When CH3CHI adsorbed on Mo(110) precovered with 2.3 acac per nm² (1.75 nm² cell, acac: acetylacetonate) is calculated with r2SCAN+rVV10//rev-vdW-DF2 (remark: the same calculation in rev-vdW-DF2 missed its lab check on clean surfaces; an adsorbed state may be short-lived; the layer has a lower arrangement that the search missed), the formation energy relative to CH₄(g), HI(g) and H₂(g) is 1.02 eV.

When interstitial H near the Si(001)/HfSiO₄ interface (0.2 Å into the amorphous HfSiO4 from interface 2, the lower (001) face of Si against HfSiO4, bonded to 1 O at charge +1, bonded to 1 Si at charge -1, Fermi level at the VBM of Si, against H2 molecules) is calculated with r2SCAN meta-GGA (remark: one site in one model; not checked against measurements), the defect formation energy in charge state 0 is 0.56 eV and the defect formation energy in charge state -1 is 1.04 eV.

When CHOH adsorbed on the (211) face of iridium already covered with 1.6 cyclopentadienyl ligands per square nanometer (1.82 nm² cell) is calculated with r2SCAN+rVV10//rev-vdW-DF2 (remark: the same calculation in rev-vdW-DF2 missed its lab check on clean surfaces), the formation energy relative to CH₄(g), H₂O(g) and H₂(g) is 0.46 eV.

When the O-site Cl dopant in low-density a-InGaZnO₄ (5.53 g/cc) (at an O site originally bonded to Ga at 1.81 Å, Ga at 1.90 Å, In at 2.14 Å, Fermi level at the conduction band minimum, against ½Cl2 and ½O2) is calculated with r2SCAN meta-GGA (remark: a learned potential made the glass; not checked against measurements; one site in one model), the formation energy in charge state +1 is 1.33 eV.